Compound & Space group & Case & Method & Remark & Relative resistivity change in a transverse magnetic field (orbital effect, averaged over three axes, B times mean free path of 100 T nm) [%] & Relative resistivity change in a transverse magnetic field (orbital effect, averaged over three axes, B times mean free path of 1000 T nm) [%] & Longitudinal orbital magnetoresistance Δρ/ρ at Bℓ = 100 T nm, averaged over three axes [%] & Longitudinal orbital magnetoresistance Δρ/ρ at Bℓ = 1000 T nm, averaged over three axes [%] \\
\hline
La$_{7}$Ir$_{3}$ & No. 186 & DFT-r2SCAN optimised crystal structure & PBEsol + Boltzmann transport with a constant mean free path & not checked against measurements & 7.0 & 150 & 2.9 & 36 \\
LaRh3 & R-3m & r2SCAN structure & HSE06 + Boltzmann transport with a constant mean free path & not checked against measurements & 2.9 & 61 & 1.2 & 20 \\